Na3HTe [P6_3/mmc]
functional: AMSET without the carriers' screening of phonons (r2SCAN's bands fitted to HSE06's, with spin-orbit coupling)
ratio of POP to total scattering rate for holes in the pristine crystal at T = 900 K: 95 %
thermoelectric power factor (PF) anisotropy ratio, best/worst axis, with hole doping optimized for the best axis (AMSET, T = 900 K): 1.0
doping-optimised p-type AMSET power factor along the most favourable axis at 900 K: 4.2 μW/(cm K²)
AMSET electrical conductivity at 900 K for a hole concentration of 10¹⁹ cm⁻³: 1 S/cm
hole drift mobility μ computed using AMSET at a carrier density of 10¹⁹ cm⁻³ and 900 K: 0.0 cm² V⁻¹ s⁻¹

Sn3As3P [I2_13], temperature: 900, bands: hse06, carriers: holes, doping: 19
functional: AMSET without the carriers' screening of phonons (r2SCAN's bands fitted to HSE06's, with spin-orbit coupling)
ratio of POP to total scattering rate for holes in the pristine crystal at T = 900 K: 68 %
polar optical phonon scattering rate of holes in the pure crystal at 900 K: 42.8 per ps
AMSET electrical conductivity at 900 K for a hole concentration of 10¹⁹ cm⁻³: 50 S/cm
AMSET-predicted Seebeck coefficient α at nh = 10¹⁹ cm⁻³ and T = 900 K: 525 uV/K

Ga6LiSi [Imma]
functional: AMSET without the carriers' screening of phonons (r2SCAN's bands fitted to HSE06's, with spin-orbit coupling)
ratio of POP to total scattering rate for holes in the pristine crystal at T = 900 K: 91 %
thermoelectric power factor (PF) anisotropy ratio, best/worst axis, with hole doping optimized for the best axis (AMSET, T = 900 K): 1.9
doping-optimised p-type AMSET power factor along the most favourable axis at 900 K: 64.9 μW/(cm K²)
AMSET electrical conductivity at 900 K for a hole concentration of 10¹⁹ cm⁻³: 84 S/cm
hole drift mobility μ computed using AMSET at a carrier density of 10¹⁹ cm⁻³ and 900 K: 52 cm² V⁻¹ s⁻¹

AlCa3Sb3 [Pnma]
functional: AMSET without the carriers' screening of phonons (r2SCAN's bands fitted to HSE06's, with spin-orbit coupling)
ratio of POP to total scattering rate for holes in the pristine crystal at T = 900 K: 97 %
thermoelectric power factor (PF) anisotropy ratio, best/worst axis, with hole doping optimized for the best axis (AMSET, T = 900 K): 5.4
doping-optimised p-type AMSET power factor along the most favourable axis at 900 K: 10.3 μW/(cm K²)
AMSET electrical conductivity at 900 K for a hole concentration of 10¹⁹ cm⁻³: 27 S/cm
hole drift mobility μ computed using AMSET at a carrier density of 10¹⁹ cm⁻³ and 900 K: 17 cm² V⁻¹ s⁻¹

Bi2Y2O7 [P2_1]
functional: AMSET without the carriers' screening of phonons (r2SCAN's bands fitted to HSE06's, with spin-orbit coupling)
ratio of POP to total scattering rate for holes in the pristine crystal at T = 900 K: 78 %
thermoelectric power factor (PF) anisotropy ratio, best/worst axis, with hole doping optimized for the best axis (AMSET, T = 900 K): 1.8
doping-optimised p-type AMSET power factor along the most favourable axis at 900 K: 0.3 μW/(cm K²)
AMSET electrical conductivity at 900 K for a hole concentration of 10¹⁹ cm⁻³: 0.00 S/cm
hole drift mobility μ computed using AMSET at a carrier density of 10¹⁹ cm⁻³ and 900 K: 0.0 cm² V⁻¹ s⁻¹